Simulation summary

[DFT (PBEsol)] BaCu3B2 (#191): average DOS within approximately ±0.2 eV of the Fermi level = 0.378 states/eV per atom, GH = 71.62 GPa, VRH-averaged elastic modulus E = 181.7 GPa, elastic stiffness coefficient c11 = 218.2 GPa, elastic stiffness coefficient c12 = 74.66 GPa, elastic stiffness coefficient c13 = 88.36 GPa
[hybrid DFT (HSE06)] ZnSnTe2 (#166): average DOS within approximately ±0.2 eV of the Fermi level = 0.122 states/eV per atom
[hybrid DFT (HSE06)] MgRh2Al (#123): average DOS within approximately ±0.2 eV of the Fermi level = 0.224 states/eV per atom, ⟨vF⟩ = 9.509 10⁵ m/s, GH = 96.47 GPa, VRH-averaged elastic modulus E = 241.8 GPa, elastic stiffness coefficient c11 = 305.9 GPa, elastic stiffness coefficient c12 = 102.2 GPa
[DFT (r2SCAN)] In2GaAsBi2 (#44), on the lattice of In2GaAsSb2: average DOS within approximately ±0.2 eV of the Fermi level = 0.050 states/eV per atom